Simulation summary

Compound	System	Theory	Remark	Result
4H-SiC	iron interstitial defect (Fe<sub>i</sub>), 4H polytype, charge 0, spin 1, about C3v symmetry, nucleus: Si with 4 C at 1.87 to 1.94 Å and 1 Fe at 2.33 Å, 2.33 Å from the atom with the most spin, mean of 3 alike	hybrid DFT (HSE06)	the isotropic part lacks core polarization	smallest-magnitude principal value of the ²⁹Si hyperfine tensor -0.07 MHz; intermediate-magnitude principal value of the ²⁹Si hyperfine tensor 1.53 MHz; ²⁹Si HF tensor principal value A<sub>ii</sub> (largest in magnitude) -3.69 MHz
thermal ALD of TiAl on Al-terminated γ-TiAl(110) from Ti(N(CH3)2)3Cp, then AlI3, then H2	doses: 10 Pa for 2 s then 100 Pa for 10 s then 100 Pa for 10 s, with 5 s purges	a mean-field microkinetic model on r2SCAN+rVV10//rev-vdW-DF2 (worse than guessing on published processes)	this model missed its lab check; the model has no sink for the precursor's carbon, so any that stays limits growth; saturation is unsure, as dense layers rebuild the surface; the slab's lower magnetic state isn't used; no growth of TiAl, with solid TiC favoured; that may be false, as this functional puts deposition too far uphill; not yet steady	net Al growth per cycle at 200 °C 0.00 atoms/nm²; net Ti growth per cycle at 200 °C 0.00 atoms/nm²; net Al growth per cycle at 300 °C -0.051 atoms/nm²; net Ti growth per cycle at 300 °C -0.051 atoms/nm²
gas-phase reaction GaCl2(OMe) → GaCl2 + OMe	-	ωB97M-V//PBE0-D3(BJ)	not checked against measurements	ΔH<sub>diss</sub>(298 K) of the bond 347.4 kJ mol⁻¹; reaction Gibbs free energy at 298 K and 1 bar 299 kJ mol⁻¹; reaction Gibbs free energy at 500 K and 1 bar 264 kJ mol⁻¹; reaction Gibbs free energy at 700 K and 1 bar 230 kJ mol⁻¹
amorphous TiN with one added Re atom	relaxed from the largest voids, mean over sites	DFT (r2SCAN)	not checked against measurements; a learned potential made the glass; the glass settled further at some sites	solution energy with respect to elemental bulk Re 1.54 eV
TiN(001)/m-ZrO<sub>2</sub>(010)/TiN(001) (+5.5 O/nm²)	Ti atom (bonded to 3 O at 1.78 to 2.32 Å and 2 N at 1.94 to 2.05 Å; 1.7 Å from the defect's centre; 0.8 Å outside the electrode's outer plane) at a Ti vacancy (in the electrode's outer plane) in a stack	LAK ΔSCF on r2SCAN geometries	atoms' shifts narrowly missed their lab check; one small model of the interface; includes a wider rearrangement of the stack; atoms move off their sites	Fermi-level-referenced Ti 2p3/2 binding energy (calibrated with one measured line) 456.32 eV; Ti 2p XPS chemical shift from the mean line of the electrode interior in the defect-free stack 1.40 eV
acac/Ru(10-15)	1.69 nm² cell, acac: acetylacetonate	optB88-vdW//rev-vdW-DF2	not checked against measurements; a forced packing, past saturation	average formation energy ΔE<sub>form</sub> per adsorbed species at 4.7 adsorbates/nm², with gaseous CH<sub>4</sub>, H<sub>2</sub>O and H<sub>2</sub> as references 4.21 eV
Al-doped anatase TiO<sub>2</sub> with 2 Al substituting for Ti and 1 oxygen vacancy per 8 formula units	lowest arrangement found, (101) film at +2% biaxial strain, space group P-1, the ideal anatase cell's axes, single domain at 0 K and fixed strain	DFT (LDA)	the same calculation in r2SCAN+rVV10 missed its lab check; for one orientation of the dopants	average static permittivity ⟨ε<sub>s</sub>⟩ 19.8; total (electronic + ionic) out-of-plane dielectric constant 15.8; static relative permittivity along the a axis 16.2; zero-frequency dielectric constant for E ∥ b 23.6; c-axis static κ 19.4
clean (110) facet of W	(tert-butylimido)tris(dimethylamido)tantalum adsorbed on a full inhibitor layer of (dimethylamino)trimethylsilane (bound by SiMe3(NMe2) → SiC5H14N* + ½ H2; 2.0 per nm²), less one molecule per cell,, 1.48 nm² cell, gas at 10 Pa	transition-state theory on r2SCAN+rVV10	not checked against measurements; with estimated vibrations	log10 of the equilibrium site occupancy (fraction of sites) by the intact molecule at 250 °C, neglecting reactions 0.0